compound	space group	system	functional	remark	result
gaseous LaCl	-	name: lanthanum monochloride	ωB97M-V//ωB97X-D3(BJ)	a ground state's spin is unsure; spin-contaminated; not a one-electron transition, so may not be a spectrum's first strong band	La 6s share of the orbital emptied by vertical ionization 73 %; La 5d share of the orbital emptied by vertical ionization 21 %; share of the orbital emptied by vertical ionization that lies outside the free atoms' occupied shells 5 %; root-mean-square radius of the orbital emptied by vertical ionization 2.3 Å
Cl on O's site in amorphous In-Ga oxide (In:Ga = 1:5)	-	at an O site originally bonded to Ga at 1.85 Å, Ga at 1.86 Å, In at 2.18 Å, Fermi level at the conduction band minimum, against ½Cl2 and ½O2	DD-PBE0	a learned potential made the glass; not checked against measurements; one site in one model; includes a lasting rearrangement of the glass	formation energy (charge -1) 2.98 eV
H-covered Ir(111) at a coverage of 7.9 H atoms/nm², starting from the clean surface	-	0.76 nm² cell	r2SCAN+rVV10	-	mean Bader charge (added H bonded to 1 Ir) -0.06 e; mean H-Ir bond length (added H bonded to 1 Ir) 1.584 Å
Cl atom loss from gaseous MoHCl4 to form MoHCl3	-	-	PBE0-D3(BJ)//ωB97X-D3(BJ)	not checked against measurements	bond dissociation energy at 0 K 2.34 eV
trigonal tellurium	P3121	substitutional N	HSE06 hybrid DFT	-	distance from the N atom to its nearest neighbour, Te (charge 0) 1.95 Å; displacement of the N atom from the lattice site (charge 0) 0.87 Å; distance from the N atom to its nearest neighbour, Te (charge -1) 1.98 Å; displacement of the N atom from the lattice site (charge -1) 0.64 Å
bare Ru(0001) surface versus a methylated amorphous SiO2 surface used to model SiOCH, with 2.8 Si-CH3 and 1.4 OH per nm²	-	initial uptake of bis(ethylcyclopentadienyl)ruthenium after the inhibitor butanal (100 Pa; a layer with a one-molecule gap in each cell wherever it stays), precursor at 10 Pa	transition-state theory on r2SCAN+rVV10 (no better than guessing on published processes)	this method missed its lab check on sticking probabilities; first steps on ideal surfaces, not a film's selectivity; one patch of a glass that a learned potential made; the slab may have a lower form; this approach missed its lab check on selectivity; uptake on Ru(0001) may be too high; uptake on SiOCH may be too high	log10 of the uptake rate on Ru(0001) over that on SiOCH (250 °C) 18.6; log10 of the uptake rate on Ru(0001) over that on SiOCH (350 °C) 15.6
Hf6PtAl2	P-62m	r2SCAN structure	LAK + Boltzmann transport with a constant mean free path	the same calculation in r2SCAN missed its lab check; so anisotropic that a polycrystal's value can lie far from the mean	ordinary weak-field Hall coefficient at 295 K (negative if electron-like) (field along a) -4.01 ×10⁻¹⁰ m³/C; ordinary weak-field Hall coefficient at 295 K (negative if electron-like) (field along c) 20.3 ×10⁻¹⁰ m³/C; ordinary weak-field Hall coefficient at 295 K (negative if electron-like) (averaged over directions) 4.08 ×10⁻¹⁰ m³/C
H-covered Si(001)-2×1, with one Ge atom just under the site	-	reaction H* + H* → H2(g) (recombinative desorption) at the two atoms of one dimer (Si-H and Si-H), 2.36 nm² cell	HSE06-D3(BJ)//r2SCAN+rVV10	r2SCAN+rVV10 missed its lab check on barriers	activation barrier 2.64 eV; reverse barrier (from the adsorbed products) 0.54 eV
amorphous In-Zn oxide (In:Zn = 1:1)	-	In atom (bonded to 6 O at 2.12 to 2.33 Å), defect-free, quenched sample 1	r2SCAN with semicore states	such values missed their lab check, which had only other elements; a learned potential made the glass	quadrupole coupling C_Q of ¹¹⁵In 216 MHz
rutile tin(IV) oxide	P42/mnm	Na interstitial	DD-RSH-CAM + a hydrogenic model with r2SCAN's band mass	a lower state may be missing; the host's gap may be too wide; this method missed its lab check	transition level above valence band (+1/0) 4.12 eV; transition level below conduction band (+1/0) 0.03 eV
monoclinic (P21/c) HfO2 with Nb on 3.12% of cation sites and N on 1.56% of anion sites	-	stress-free, one quasi-random Hf31NbO63N cell	r2SCAN+rVV10	-	mean Born effective charge of Nb 5.84 e; mean Born effective charge of Hf 5.16 e; mean Born effective charge of O -2.58 e; mean Born effective charge of N -3.13 e
amorphous oxide of In and Ga in the atomic ratio 3:1	-	In atom (bonded to 5 O; 3.50 Å from the defect) at an O vacancy holding one H (charge +1; as H on metal; the missing O was bonded to 1 In and 2 Ga; nearest metals Ga at 2.1 Å, In at 2.3 Å, Ga at 2.7 Å, Ga at 3.3 Å and In at 3.5 Å)	r2SCAN meta-GGA	such values missed their lab check, which had only other elements; a learned potential made the glass	quadrupole coupling C_Q of ¹¹⁵In -197 MHz; field-gradient asymmetry η 0.58
Langmuir–Hinshelwood step Al(CH3)3Cl* + RuCl3* → Al(CH3)2Cl* + Ru(CH3)Cl3* on Ru(0001)	-	-	rev-vdW-DF2	this method puts whole depositions too far uphill; a bond is so stretched that an adsorbate may be little more than its pieces	reaction energy (each species adsorbed separately) 0.07 eV
oxygen vacancy (V_O) in amorphous indium gallium zinc oxide with In:Ga:Zn = 3:1:1	-	168-atom sample no. 7	r2SCAN + transition-state theory	a learned potential made the glass; not checked against measurements; corrected for the glass's own relaxation	activation energy of the defect's diffusivity (charge +2, 100 to 400 °C) 0.79 eV; log10 of the diffusivity's Arrhenius prefactor in cm²/s (charge +2, 100 to 400 °C) -2.0
a-InGaZnO (In:Ga:Zn = 5:1:6)	-	O atom (bonded to 1 In, 1 Ga and 2 Zn; 3.44 Å from the defect) at an O vacancy (charge 0; the missing O was bonded to 2 In and 2 Zn; nearest metals In at 1.6 Å, Zn at 1.8 Å, Zn at 2.1 Å, In at 2.3 Å and Ga at 3.7 Å)	HSE06 on r2SCAN geometries	such values missed their lab check; a learned potential made the glass	quadrupole coupling C_Q of ¹⁷O -0.74 MHz
quartz (silicon(IV) oxide)	P3221	H interstitial, charge +1, C1 symmetry, atom: the defect's H, with 1 O as neighbours	r2SCAN meta-GGA	may depend on the cell's size and k-points	on-site force constant (stiffest axis, with all other atoms held) 35.3 eV/Å²; on-site force constant (middle axis, with all other atoms held) 5.84 eV/Å²; on-site force constant (softest axis, with all other atoms held) 1.68 eV/Å²; harmonic zero-point energy with H less that with D 88 meV
Li4Ba3Sb4	Immm	r2SCAN structure, axes a < b < c	LAK + Boltzmann transport with a constant mean free path	the same calculation in r2SCAN missed its lab check; without dispersion, so weakly bound layers or chains may lie too far apart; its Fermi surface is small, so slight doping could change this greatly; it has a gap, or nearly one, in some functional, so may be no metal; so anisotropic that a polycrystal's value can lie far from the mean; numerically unsure, as it hardly conducts in one direction	apparent carrier density from the size of the mean Hall coefficient at 295 K 0.00331 ×10²² cm⁻³
indium gallium zinc oxide	P2/m	N-F pair (N(O)–F(O)), Ga and Zn ordered in rows, charge 0, C1 symmetry, local vibrational mode: the only one	RPBE at r2SCAN's lattice	its lab check passed, but had no case like this	harmonic wavenumber 748 cm-1
amorphous In-Zn oxide (In:Zn = 1:3)	-	O atom (bonded to 2 In and 2 Zn; 3.29 Å from the defect) at interstitial H (charge -1; as a hydroxyl; nearest metals Zn at 2.4 Å, Zn at 2.5 Å, Zn at 2.6 Å, Zn at 2.6 Å and Zn at 2.7 Å)	r2SCAN meta-GGA	such values missed their lab check; a learned potential made the glass; it may ionize in a larger cell; metals trap two of the electrons, and in HSE06 such forms are almost never as stable as charge +1	quadrupole coupling C_Q of ¹⁷O -2.50 MHz; field-gradient asymmetry η 0.35
interstitial N2 in amorphous Ga-Zn-O (Ga:Zn = 2:1)	-	at a site beside a void where it rests at charge 0 as an N2 molecule, with N bonded to no metal, and N bonded to Zn at 2.34 Å, Fermi level at the conduction band minimum, against N2 gas	HSE06 hybrid DFT	a learned potential made the glass; not checked against measurements; without dispersion; one site in one model	formation energy (charge 0) 0.89 eV
a-InGaZnO (In:Ga:Zn = 10:1:1)	-	O atom (bonded to 4 In; 2.65 Å from the defect) at interstitial H (charge -1; as a hydroxyl; nearest metals Ga at 2.4 Å, In at 2.4 Å, Zn at 2.6 Å, In at 2.8 Å and In at 3.1 Å)	r2SCAN meta-GGA	such values missed their lab check; a learned potential made the glass; metals trap two of the electrons, and in HSE06 such forms are almost never as stable as charge +1; includes a lasting rearrangement of the glass	quadrupole coupling C_Q of ¹⁷O -3.17 MHz; field-gradient asymmetry η 0.26
uncharged aqueous species [CoCl3(H2O)3]	-	octahedral, singlet	ωB97M-V/SMD//B3LYP-D4 with no outer waters	-	lowest Wiberg bond order from Co to Cl 0.46; highest Wiberg bond order from Co to Cl 0.57; lowest Wiberg bond order from Co to water 0.25; highest Wiberg bond order from Co to water 0.33
amorphous Al2O3 with 7.2×10¹⁴ OH/cm²	-	reaction O-H* + MoO2Br2 → O-MoO2Br* + HBr, 1.11 nm² cell	optB88-vdW//r2SCAN+rVV10	r2SCAN+rVV10 missed its lab check on barriers; one patch of a glass that a learned potential made; other bonds change too; the slab has a lower form	transition-state energy (relative to the separated reactants) -0.95 eV
gaseous AlH(OMe)2	-	name: hydridodimethoxoaluminium	r2SCAN-D4//ωB97X-D3(BJ)	not checked against measurements	vertical ionization energy 9.56 eV; adiabatic ionization energy 9.40 eV
the gas-phase dissociative ionization e⁻ + ZnMe2(thf) → ZnMe(thf)⁺ + CH3 + 2 e⁻	-	thf: tetrahydrofuran	r2SCAN-D4//ωB97X-D3(BJ)	not checked against measurements	thermochemical threshold energy at 0 K 7.93 eV
elemental silicon	-	C-Ge pair (C(i)–Ge(Si)), charge -1, spin 1/2, about Cs symmetry, nucleus: Si with 1 C at 1.80 Å, 2 Si at 2.32 Å and 1 Ge at 2.47 Å, 3.02 Å from the atom with the most spin	DD-PBE0 on HSE06 geometries	-	net spin on the atom (in its Voronoi cell) 0.015 electrons
cubic diamond (carbon)	-	substitutional Zn, in its lowest form at each charge	r2SCAN meta-GGA	-	relaxation volume (charge -1, Fermi level at the valence band top) 10.3 Å³; relaxation volume (charge -1, Fermi level at the conduction band bottom) 9.4 Å³; slope of the formation energy with tensile biaxial strain in the (001) plane (charge -1, Fermi level at the valence band top) -516 meV/%; slope of the formation energy with tensile strain under uniaxial stress along [110] (charge -1, Fermi level at the valence band top, minimum over orientations) -294 meV/%; slope of the formation energy with tensile strain under uniaxial stress along [110] (charge -1, Fermi level at the valence band top, maximum over orientations) -215 meV/%
gas-phase formation of Nb(C2H5)F4 and Al(C2H5)2F from NbF5 and Al(C2H5)3 via ligand exchange	-	-	collision theory for hard spheres 5 Å across	not checked against measurements; no saddle was found, and the real rate may be far lower; one step's saddle wasn't found in DFT	log10 of an upper bound on the rate constant in cm³ molecule⁻¹ s⁻¹ (100 °C, high-pressure limit) -9.6; log10 of an upper bound on the rate constant in cm³ molecule⁻¹ s⁻¹ (200 °C, high-pressure limit) -9.5; log10 of an upper bound on the rate constant in cm³ molecule⁻¹ s⁻¹ (300 °C, high-pressure limit) -9.5; log10 of an upper bound on the rate constant in cm³ molecule⁻¹ s⁻¹ (400 °C, high-pressure limit) -9.5
aqueous cleavage of the Si-O bond of SiF3-OSi(CH3)3 (a cluster model of a silylated oxide or low-k film) by acid hydrolysis with H3O⁺	-	3 further explicit waters, etchant at 1 mol/L, associative path	ωB97M-V/SMD//B3LYP-D4	this method missed its lab check	Gibbs energy of the reactant complex relative to the separated reactants (25 °C) 39.0 kJ/mol; Gibbs energy of the first intermediate relative to the separated reactants (adduct, 25 °C) 55.7 kJ/mol; Gibbs energy of the second transition state relative to the separated reactants (H transfer, 25 °C) 75.6 kJ/mol; Gibbs energy of the second intermediate relative to the separated reactants (adduct, 25 °C) 66.3 kJ/mol; Gibbs energy of the third transition state relative to the separated reactants (H transfer, 25 °C) 67.5 kJ/mol; Gibbs energy of the product complex relative to the separated reactants (25 °C) 58.6 kJ/mol
monoclinic HfO2	P21/c	C on O's site next to Mg on Hf's site, charge 0, at a 3-fold site of O, C1 symmetry	HSE06 at r2SCAN's lattice	-	bond length C-O (at the defect) 1.315 Å
tungsten silicide	I4/mmm	randomly distributed substitutional P on Si sites, 3.2 per 100 lattice sites, or 5% of the Si sites	r2SCAN on PBEsol geometries	-	density of states at the Fermi level 0.15 states/(eV atom)
(11-22) symmetric tilt grain boundary about the [1-100] axis in hcp Zr	-	-	r2SCAN meta-GGA	a lower structure may exist	shortest Zr-Zr distance 3.03 Å